When HN(CH3)2 on the Co/Si-terminated (100) surface of CoSi is calculated with rev-vdW-DF2, the smallest bond length between N of the adsorbate and Co of the surface is 2.05 Å and the d(C–N) in the adsorbate is 1.48 Å.